nordenskiöldine (CaSn(BO₃)₂) was studied in r2SCAN+rVV10, where its density equals 4.21 g/cm3, its energy above the convex hull of competing phases equals -15 meV/atom and its cohesive energy equals 6.22 eV atom⁻¹. As measured, it has a density of 4.2 g/cm³ (nordenskioldine, dolomite type, measured specific gravity).

In₂TeO₆ (space group P312, #149) was studied in r2SCAN+rVV10, where its density equals 6.84 g/cm3, its energy above the convex hull of competing phases equals 89 meV/atom and its cohesive energy equals 4.33 eV atom⁻¹.

CaCdClF₃ (space group P4/nmm, #129) was studied in r2SCAN+rVV10, where its density equals 4.67 g/cm3, its energy above the convex hull of competing phases equals 35 meV/atom and its cohesive energy equals 4.35 eV atom⁻¹.

SrB₂O₄ (space group Pbcn, #60) was studied in DFT (r2SCAN), where its density equals 3.34 g/cm3, its energy above the convex hull of competing phases equals 7 meV/atom and its cohesive energy equals 6.56 eV atom⁻¹.

Within DFT (r2SCAN), HoTcSi (space group Pnma, #62) is found to have a density of 9.00 g/cm3 and an electronic DOS g(E_F) of 0.424 per eV per atom.

fcc Sc was studied in DFT (PBE), where its density equals 3.03 g/cm3, its cohesive energy equals 4.07 eV atom⁻¹ and its electronic DOS g(E_F) equals 2.02 per eV per atom. Measurements on Sc (P63/mmc) find a cohesive energy of 377.8 kJ/mol, or 3.916 eV per atom. Measurements on Sc (α, P63/mmc) find a density of 2.99 g/cm³ (293 K).

NiGa2 (space group Fm-3m) was studied in DFT (r2SCAN), where its density equals 7.39 g/cm3, its cohesive energy equals 3.76 eV atom⁻¹ and its electronic DOS g(E_F) equals 0.39 per eV per atom.

Within r2SCAN+rVV10, lorándite TlAsS₂ is found to have a density of 5.54 g/cm3, an energy above the convex hull of competing phases of -23 meV/atom and a cohesive energy of 3.22 eV atom⁻¹. In experiments on TlAsS2 (P21/c), the density is 5.53 g/cm³ (lorandite, specific gravity of mineral).